a 180° wall with an (010) wall plane in the polar o-phase (Pca2_1) of HfO<sub>2</sub> (tetragonal pattern unchanged across the wall, polar layers staggered by half a cell, nonpolar axes a and b strained by -3% and 0%, respectively) was studied in r2SCAN+rVV10, where its d<sub>mean</sub>(Hf) inside a domain equals 2.129 Å, its mean Hf bond length at the domain wall equals 2.159 Å and its mean bond length of Hf at the moving wall's transition state equals 2.201 Å.
a 180° wall with an (100) wall plane in the polar o-phase (Pca2_1) of Hf<sub>0.5</sub>Zr<sub>0.5</sub>O<sub>2</sub> (with the tetragonal pattern kept and the polar layers in register, cations ordered in planes that alternate along c) was studied in r2SCAN+rVV10, where its d<sub>mean</sub>(Hf) inside a domain equals 2.144 Å, its d<sub>mean</sub>(Zr) inside a domain equals 2.160 Å, its mean Hf bond length at the domain wall equals 2.138 Å, its mean Zr bond length at the domain wall equals 2.156 Å, its mean bond length of Hf at the moving wall's transition state equals 2.170 Å and its mean bond length of Zr at the moving wall's transition state equals 2.145 Å.